Within LDA, the CoNiIn2(110) surface in P4/mmm, #123 (4.3 Å thick) is found to have an average nearest-neighbor distance of 2.595 Å, a film thickness measured between the outermost atomic centers of 2.629 Å and a minimum nearest-neighbour distance of 2.583 Å.
Within PBEsol, Ru7Rh3 in P3m1, #156 is found to have a cell length a of 2.692 Å and a length of lattice vector c of 21.32 Å.
the BiSb(11-20) surface in R3m, #160 (4.4 Å thick) was studied in PBE, where its E_vac − E_CBM equals 4.32 eV.
The (110) surface of rock-salt BaS in Fm-3m (9.1 Å film) was studied in PBE, where its ionisation energy equals 3.92 eV. In experiments on BaS (cubic, Fm-3m), the ionisation energy is 4.9 eV (298 K, photoelectric threshold).
Within BLYP, a neutral native B interstitial in w-BN (36-atom supercell) (remark: doubtful: the moment doesn't fit the electron count, so bands are partly filled on this k-mesh) is found to have a net spin magnetization integrated over the cell of 0.794 μ_B and a largest atomic spin magnetic moment of 0.110 μ_B.
ordered Cd0.5Mg0.5MoO4 in P2, #3 was studied in PBE, where its electron band mass equals 1.59 m_e.
A neutral Ta-on-Ru antisite in TiTaRu2 in P4/mmm (32-atom cell) was studied in PBEsol (remark: doubtful), where its density of electronic states g(E) within roughly 0.4 eV on either side of the Fermi level equals 0.566 states/eV per atom.
Within PBEsol, the (100) surface of MgCu2SnSe4 in C2/m (12.6 Å film) is found to have a WF of 5.60 eV.
Within LDA, Ni3Sn2 in Pnma, #62 is found to have a density of electronic states g(E) within roughly 0.4 eV on either side of the Fermi level of 0.562 states/eV per atom.
Within PBE, an In-for-Sn substitution in ordered Sn0.25Si0.25Ge0.5 in P3m1, #156 (dopant: In, 25%) is found to have a density of electronic states g(E) within roughly 0.4 eV on either side of the Fermi level of 0.145 states/eV per atom.
the RuNiAl4(11-20) surface in R-3m, #166 (8.1 Å thick) was studied in PET-OMat-S (machine-learned potential), where its specific surface energy equals 1.37 J m-2.
Within LDA, the TiNiSi2(100) surface in Pmn2_1, #31 (5.7 Å thick) is found to have a WF of 4.61 eV.
Within PBE, the alpha-cristobalite SiO2(001) surface (12.4 Å thick) is found to have a specific surface energy of 1.89 J m-2. Experiment gives SiO2 (phase not stated) a mean surface energy of 0.307 J/m² (silica).
A neutral native Ag interstitial in Ag2Al5 in R-3m, #166 (28-site supercell, μ_Al at the Al-rich limit) was studied in MACE-MPA-0 (machine-learned potential), where its E_form equals 2.63 eV.
MnFeCo in P3m1 was studied in PBEsol (remark: doubtful), where its net spin moment equals 0.08 Bohr magnetons per atom.
WPtPd in Imm2 was studied in EAM (force field) (remark: without LO-TO splitting), where its highest optical phonon frequency at Γ equals 169 1/cm.
Within PBEsol, the (010) surface of M'-LuTaO4 in P2/c (10.8 Å film) is found to have an average nearest-neighbor distance of 1.953 Å, a film thickness measured between the outermost atomic centers of 9.942 Å and a minimum nearest-neighbour distance of 1.848 Å.
Ba2Sr2Zr2SnPbO12 in P-4m2 was studied in MACE-MPA-0 (machine-learned potential), where its maximum zone-centre vibrational frequency of the computational cell equals 743.5 1/cm.
A neutral Si vacancy in Ti2Pt2GeSi in R3m (24-atom cell, from the pure elements) was studied in PBEsol, where its E_form equals 4.29 eV.
Within PET-OMat-S (machine-learned potential), the NaLaO2(11-20) surface in R-3m, #166 (5.4 Å thick) is found to have a specific surface energy of 1.07 J m-2.
Within PBE, the Ge2N2O(010) surface in Cc, #9 (8.1 Å thick) is found to have an E_vac − E_CBM of 4.85 eV.
CaCu5-type YNi5 was studied in PBE, where its net spin moment equals 0.24 Bohr magnetons per atom.
A (001) film of OsSe2 (thickness ≈ 9 Å) was studied in PBE, where its E_vac − E_CBM equals 4.45 eV.
Within MACE-MPA-0 (machine-learned potential), Ni3In2Sb2 in Cm, #8 is found to have a lowest zone-centre optic mode frequency (negative when imaginary) of 82.94 1/cm.